Calculated properties

DFT-r2SCAN predicts that Mg3ZnO4 (Pm-3m) has an E(VB) − E(VB−1) of 0.00 eV.
r2SCAN+rVV10 predicts that Ca₂Ag₃USe₆ (C2/m, #12) has a mean atomic volume of 24 Å^3/atom.
DFT-r2SCAN gives CrMoN2 (P63/mmc) a shortest Cr–N distance of 2.11 Å and a shortest Mo–N distance of 2.15 Å.
DFT-r2SCAN predicts that Sc₅Zr (P-62m, #189) has an average QTAIM atomic volume of Sc of 18.6 Å^3 and an average QTAIM atomic volume of Zr of 52.2 Å^3.